{"compound": "Mo(321) with adsorbed CH3C(O)O", "method": "RPBE//rev-vdW-DF2", "remark": "the same calculation in rev-vdW-DF2 missed its lab check", "formation energy (gas-phase references: CH4, H2O, H2) [eV]": 0.74}
{"compound": "acac adsorbed on Al-terminated RuAl(100)", "system": "acac: acetylacetonate", "method": "optB88-vdW//rev-vdW-DF2", "remark": "the same calculation in rev-vdW-DF2 missed its lab check", "formation energy (gas-phase references: CH4, H2O, H2) [eV]": 2.51}
{"compound": "interstitial O in amorphous In-Ga oxide (In:Ga = 2:1)", "system": "at a site where it rests at charge 0 as a peroxide ion, with O bonded to Ga at 1.86 Å, In at 2.17 Å, and O bonded to In at 2.22 Å, In at 2.52 Å, Fermi level at the conduction band minimum, against ½O2", "method": "HSE06 hybrid DFT", "remark": "a learned potential made the glass; not checked against measurements, and a related check on crystals missed; one site in one model; includes a lasting rearrangement of the glass", "defect formation energy E^f[X^q] for q = -2 [eV]": -0.99}
{"compound": "adsorbed H atom on Si-terminated tetragonal MoSi2(112) in the presence of preadsorbed Mo (19.4 atoms nm⁻²)", "system": "cell cross-section 1.24 nm^2", "method": "rev-vdW-DF2", "remark": "this method missed its lab check on clean surfaces; an adsorbed state may be short-lived", "formation energy referenced to gas-phase H2 [eV]": -0.73, "change in adsorption energy relative to the clean surface (positive = weaker binding) [eV]": -0.21}
{"compound": "CCHCHCHC adsorbed on Sc/Si-terminated ScSi(010) (axes c < a < b)", "method": "r2SCAN+rVV10//rev-vdW-DF2", "remark": "the same calculation in rev-vdW-DF2 missed its lab check", "formation energy (reference species: CH4(g), H2(g)) [eV]": 6.59}
{"compound": "one N atom replacing one O atom in amorphous In-Ga oxide (In:Ga atomic ratio 1:5)", "system": "EF = EC, relative to ½N2 and ½O2, O site with Ga neighbors at 1.89, 1.93, 2.06 and 2.28 Å in the pristine host", "method": "HSE06 hybrid DFT", "remark": "a learned potential made the glass; not checked against measurements, and a related check on crystals missed; one site in one model", "defect formation energy E^f[X^q] for q = -1 [eV]": 3.66}
{"compound": "Ir(PF3) adsorbed on Al/Ir-terminated IrAl(110)", "method": "RPBE//rev-vdW-DF2", "remark": "the same calculation in rev-vdW-DF2 missed its lab check", "ΔEf [Ir(s), HF(g), PH3(g), H2(g) reference] [eV]": -1.05}
{"compound": "interstitial fluorine in amorphous indium gallium zinc oxide (In:Ga:Zn = 5:1:3)", "system": "fluoride site at q = -1, bond lengths F–In 2.17 Å, F–Zn 2.20 and 2.23 Å, Fermi level at the CBM, relative to ½F2", "method": "HSE06 (relaxed in HSE06)", "remark": "a learned potential made the glass; not checked against measurements; one site in one model", "defect formation energy E^f[X^q] for q = -1 [eV]": -2.75}